α-gallium(III) nitride, Li-on-Ga substitution, charge -1, spin 1/2, about C3v symmetry, nucleus: Ga with 4 N at 1.88 to 1.97 Å, 3.87 Å from the atom with the most spin, mean of 6 alike by HSE06 -> C$_{Q}$(⁶⁹Ga) -21.4 MHz, EFG asymmetry parameter η 0.24, site spin magnetisation (Voronoi-cell integration) -0.001 electrons